compound  case  theory  remark  result
clean (110) facet of Mo  reaction Ru(tmm)(CO)3 → Ru(tmm)(CO)2* + CO* (Ru(tmm)(CO)3 = tricarbonyl(trimethylenemethane)ruthenium) at a full inhibitor layer of acetylacetone (enol) (bound by Hacac → C5H7O2* + ½ H2; 3.3 per nm²), 1.54 nm² cell  r2SCAN+rVV10  an unconfirmed saddle  TS bond length of the reacting Ru–C pair 3.00 Å; TS bond length of the reacting C–Mo pair 2.57 Å
bare Ru(0001)  reaction Ru(tmm)(CO)3 → Ru(tmm)(CO)2* + CO* (Ru(tmm)(CO)3 = tricarbonyl(trimethylenemethane)ruthenium) at a full inhibitor layer of trichloro(propyl)silane (bound by Si(nPr)Cl3 → SiC3H7Cl* + 2 Cl*; 1.3 per nm²), 1.57 nm² cell  r2SCAN+rVV10  the inhibitors move aside, over an unknown barrier  d_short(Ru-C) of the reacting pairs at the TS 1.90 Å; longer of the two Ru-C distances involved in the reaction at the transition state 2.75 Å; reacting Ru···Ru separation at the saddle point 2.73 Å
bare TiN(100)  reaction Ru(tmm)(CO)3 → Ru(tmm)(CO)2* + CO* (Ru(tmm)(CO)3 = tricarbonyl(trimethylenemethane)ruthenium) at a full inhibitor layer of butanal (bound by butanal → C4H7O* + ½ H2; 5.6 per nm²), less one molecule per cell,, 1.78 nm² cell  r2SCAN+rVV10  -  TS bond length of the reacting Ru–C pair 3.17 Å; TS bond length of the reacting C–Ti pair 2.23 Å
clean (111) facet of Pt  reaction Ru(tmm)(CO)3 → Ru(tmm)(CO)2* + CO* (Ru(tmm)(CO)3 = tricarbonyl(trimethylenemethane)ruthenium) at a full inhibitor layer of bis(dimethylamino)dimethylsilane (bound by SiMe2(NMe2)2 → SiC6H17N2* + ½ H2; 1.2 per nm²), less one molecule per cell,, 1.67 nm² cell  r2SCAN+rVV10  -  TS bond length of the reacting Ru–C pair 2.72 Å; TS bond length of the reacting Ru–Pt pair 2.58 Å; TS bond length of the reacting C–Pt pair 1.86 Å
bare Cu(111)  reaction Ru(tmm)(CO)3 → Ru(tmm)(CO)2* + CO* (Ru(tmm)(CO)3 = tricarbonyl(trimethylenemethane)ruthenium) at a full inhibitor layer of CF3COOH (bound by CF3COOH → C2O2F3* + ½ H2; 6.1 per nm²), 1.48 nm² cell  r2SCAN+rVV10  a surface atom is drawn up, over an unknown barrier; an unconfirmed saddle  TS bond length of the reacting Ru–C pair 2.67 Å; TS bond length of the reacting C–Cu pair 1.82 Å
clean (110) facet of W  reaction Ru(tmm)(CO)3 → Ru(tmm)(CO)2* + CO* (Ru(tmm)(CO)3 = tricarbonyl(trimethylenemethane)ruthenium) at a full inhibitor layer of 3-hexyne (bound by hexyne → C6H9* + ½ H2; 3.4 per nm²), 1.48 nm² cell  r2SCAN+rVV10  -  TS bond length of the reacting Ru–C pair 2.74 Å; TS bond length of the reacting C–W pair 3.11 Å